Calculated properties

compound, space group, case, method, remark, result
amorphous hydrogenated silicon-rich nitride (SiN:H) with 13 atomic percent hydrogen (simulation cell Si52N56H16), -, "reaction Si-H + NH3 → Si-NH2 + H2 of one molecule with one Si-H bond, at one 1.49 Å bond picked for a low product, with the attacked Si bonded to 1 H, 2 N and 1 Si, and the leaving H to 1 Si", r²SCAN on r²SCAN+rVV10 geometries, not checked against measurements; the glass is a bond-switching model, energy of the molecule beside the bond before it reacts (relative to the free gas and the empty glass) -0.21 eV
CN4Si2, Aea2, Ir replacing Si, DD-RSH-CAM, -, "distance from the Ir atom to its nearest neighbour, N (charge -1) 1.98 Å; displacement of the Ir atom from the lattice site (charge -1) 0.43 Å; distance from the Ir atom to its nearest neighbour, N (charge -2) 2.04 Å; displacement of the Ir atom from the lattice site (charge -2) 0.41 Å; distance from the Ir atom to its nearest neighbour, N (charge -4) 1.97 Å; displacement of the Ir atom from the lattice site (charge -4) 1.15 Å"
"bare CoSi2(111), ending in a Si-Co-Si trilayer", -, "ordered monolayer of the amine C4H11N (R-NH2 → RNH2*, R = butyl), 4.1 molecules/nm², 2 per cell", rev-vdW-DF2, not checked against measurements; not every molecule is bonded to the surface, "reaction energy per molecule (from the uncoated surface and the gas, negative if favourable) -1.04 eV; reaction energy per area (from the uncoated surface and the gas, negative if favourable) -4.3 eV/nm²"
gaseous Mo(CH3CH(CH3)O)I3, -, -, PBE0-D3(BJ)//ωB97X-D3(BJ), "the singlet is spin-contaminated, so the true gap may be twice this", energy of the singlet relative to the triplet 32.0 kJ/mol
a-Ga-Zn-O (cation ratio Ga:Zn = 1:5), -, "Zn atom (bonded to 4 O; 3.07 Å from the defect) at an O vacancy holding one H (charge +1; as H on metal; the missing O was bonded to 5 Zn; nearest metals Zn at 1.9 Å, Zn at 2.3 Å, Zn at 2.3 Å, Zn at 2.4 Å and Zn at 2.7 Å)", r²SCAN, such values missed their lab check; a learned potential made the glass, quadrupole coupling C_Q of ⁶⁷Zn 19.2 MHz; field-gradient asymmetry η 0.23
non-crystalline In–Ga–Zn oxide with [In]:[Ga]:[Zn] = 1:3:6, -, "H atom (neighbours Zn at 1.68 Å (which has 3 O), Zn at 1.72 Å (4 O); nearest O at 2.66 and 2.70 Å) at interstitial H (charge -1; as H on metal; nearest metals Zn at 1.7 Å, Zn at 1.7 Å, Zn at 3.1 Å, Zn at 3.1 Å and Zn at 3.3 Å)", HSE06 on r²SCAN geometries, "such values missed their lab check, which had only other elements; a learned potential made the glass; usually not the lowest form at this charge; the sign means little, as η is near 1", quadrupole coupling C_Q of ²H 0.041 MHz; field-gradient asymmetry η 0.99
HfO2, Pca21, "F on O's site next to a vacancy of O, charge 0, spin 1/2, on the O site with 3 Hf at a mean 2.10 Å and the O site with 4 Hf at a mean 2.18 Å, about C1 symmetry, nucleus: Hf with 6 O at 2.06 to 2.22 Å, 3.25 Å from the atom with the most spin", PBEsol on HSE06 geometries, "hardly checked against measurements for such a metal; the electron may be partly the host's own; the orbital term is left out, and may be large; the isotropic part lacks core polarization", isotropic ¹⁷⁷Hf hyperfine coupling a 4.14 MHz; axial ¹⁷⁷Hf hyperfine coupling b (A∥ = a + 2b) 5.80 MHz
"thermal ALD of Mo on Mo(111) from Mo(C6H6)2, then H2O", -, "doses: 10 Pa for 2 s then 100 Pa for 10 s, with 5 s purges", a mean-field microkinetic model on optB88-vdW//rev-vdW-DF2 (worse than guessing on published processes), "this model missed its lab check; the model has no sink for the precursor's carbon, so any that stays limits growth; no sign that the precursor is stable; saturation is unsure, as dense layers rebuild the surface", highest temperature of the ALD window (scanned from 50 to 400 °C) 400 °C
IrCl(CO)3* → Ir(CO)3* + Cl* on Ir(111) precovered with 7.8 O/nm², -, supercell area of 1.03 nm², harmonic transition-state theory on RPBE//rev-vdW-DF2, "may be too fast, as any rise to the separated fragments isn't counted", "log10 of the forward rate constant in s⁻¹ (200 °C) 4.7; log10 of the forward rate constant in s⁻¹ (300 °C) 6.1; log10 of the forward rate constant in s⁻¹ (400 °C) 7.1; log10 of the reaction probability per collision from the gas (300 °C, if the layer doesn't block it) -12.3"
BP (space group F-43m) doped with Se to 2.7×10²¹ cm⁻³ (6.25% substitution of P), -, "periodic neutral impurities, r2SCAN lattice of the undoped host, spin-orbit coupling neglected", TASK on r²SCAN geometries, not checked against measurements, shift of the valence band edge on doping (aligned at the host's cores) -0.153 eV; spectral weight kept by the valence band edge 98 %; share of the valence band edge on Se 3.1 %; shift of the conduction band edge on doping (aligned at the host's cores) -0.163 eV; spectral weight kept by the conduction band edge 97 %; share of the conduction band edge on Se 5.8 %
polar orthorhombic (Pca21) ZrO2 with Ce on 12.5% of the cation sites, -, "(001) film, +2% biaxial strain, Zr28Ce4O64 SQS cell, homogeneous polarization switching with polar and spacer layers interchanged", r²SCAN+rVV10, -, volume per cation site (at the transition state) 36.03 Å³; calculated band gap (at the transition state) 2.3 eV
bare amorphous InGaZnO4 plus 6.0 HCl/nm², -, "recoil ejection of ZnCl from the surface, outward normal recoil of the entire ZnCl group, E = 4.814 eV (1 Zn-O + 2 Zn-Cl bonds to the substrate, Zn depth 1.76 Å from the topmost atom), 1.16 nm² lateral cell, 0 K, 1 trajectory, ejected fragment = kicked atoms + ligands carried along − any that split off", r²SCAN molecular dynamics, "may be off, as the trajectory didn't conserve energy well; a learned potential made the glass", kinetic energy of the departing fragment along the normal (at 17.8 fs) 4.23 eV; kinetic energy of the departing fragment along the normal (at 35.8 fs) 3.55 eV; kinetic energy of the departing fragment along the normal (at 55.3 fs) 2.92 eV; kinetic energy of the departing fragment along the normal (at 79.3 fs) 2.16 eV; kinetic energy of the departing fragment along the normal (at 106.3 fs) 1.42 eV; kinetic energy of the departing fragment along the normal (at 139.3 fs) 0.99 eV
gas-phase abstraction Mo(PhMe)2 + H → Mo(cyclo[C(CH2)CHCHCHCHCH])(PhMe) + H2, -, -, ωB97X-D3(BJ), -, "activation entropy at 298 K and 1 bar (from separated reactants, doublet path) -85.2 J/(mol K); zero-point contribution to the activation enthalpy (from separated reactants, doublet path) -6.5 kJ/mol"
β-Si3N4(0001) surface terminated with 6.0 NH2 and 6.0 NH per nm², -, "band of the Si-N stretch of NH2 bonded to Si (one mode per cell) at the reacting site after the step N-H* + SiMe2(NMe2)2 → N-SiMe(NMe2)2* + CH4, 1.5 nm² surface cell", GGA-PBEsol, "not checked against measurements; the product may have lower forms; rough, from few k-points", "infrared intensity (per cell, summed over both in-plane directions) 190 km/mol"
the reaction cyclo[C(CHCH)CHCHCHCH]* → CHCHCHCHCCHCH* on Ni/Si-terminated NiSi(010) (axes b < a < c), -, -, RPBE//rev-vdW-DF2, -, activation barrier from the adsorbed reactant 1.09 eV
wurtzite Al0.67Sc0.33N(0001) film sandwiched between Ti-terminated TiN(111) electrodes under short-circuit conditions, -, "8 cation planes thick, ordered alloy with zigzag chains of the rarer cation, rock-salt TiN strained to fit the film, abrupt single-domain model, with Sc in place of all the outermost cations at its top interface, at the bottom electrode", LDA on r²SCAN+rVV10 geometries, "the same calculation in r2SCAN+rVV10 missed its lab check; the electrode is strained by up to 5.6%; carriers spilled into the film in r2SCAN+rVV10, so barriers and fields reflect a pinned band edge, not the interface; includes any change in the interface's bonding", change in the electron barrier on polarization switching (pointing away from the electrode minus toward it) -1.20 eV